Calculated properties

PbCdSn2Te2Se2 (Pmmm) was studied in r2SCAN+rVV10 (remark: doubtful: the cell and its end members may not have kept one structure), where its energy of mixing from PbCdSn2Se4 and PbCdSn2Te4 in the Pmmm structure equals 41.09 meV/atom.

CaCu2AgZn2 (P-3m1) was studied in HSE06 hybrid DFT, where its energy of formation equals -0.12 eV per atom.

Li2NbSbO6 (R-3) (in the Li2NbBiO6 lattice) was studied in DFT (PBEsol), where its calculated smallest direct gap equals 2.898 eV.

AgSb2F12 (P-1) was studied in HSE06+D3(BJ), where its energy of formation equals -2.03 eV per atom.